Computed values

WC predicts that a (001)-oriented pseudo-scheelite CsO4I surface (7.2 Å film) has a calculated Eg of 3.29 eV.